Formula & Space group & Case & Functional & Result \\
\hline
Pb$_{5}$Cu & P4/mmm, No. 123 & - & HSE06 & DOS within ~0.2 eV of E$_{F}$ 0.427 states/eV per atom \\
BaSnCu2P2 & P-3m1 & - & r2SCAN & DOS within ~0.2 eV of E$_{F}$ 0.249 states/eV per atom \\
SnY$_{4}$SbS$_{2}$ & P2/m, No. 10 & (010)-plane biaxial strain: -1.6% & optPBE-vdW & DOS within ~0.2 eV of E$_{F}$ 0.317 states/eV per atom \\
Ti (titanium) & Im-3m, No. 229 & - & r2SCAN & DOS within ~0.2 eV of E$_{F}$ 2.212 states/eV per atom; ⟨v$_{F}$⟩ 2.966 10⁵ m/s \\